Simulation summary

crystal & system & theory & remark & core-level Ni 2p3/2 binding-energy shift (relative to the substrate's own line) [eV] \\
\hline
bare NiSi(010), in the setting Pnma, whose b is the shortest axis & surface Ni atom (bonded to 6 Si; 2.0 Å below the surface's top heavy atom; one of 4 alike) & PBEsol ΔSCF on r2SCAN+rVV10 geometries & its lab check passed, but had no case like this; the thin slab distorts; the surface is metastable, as it has a lower form & -0.17 \\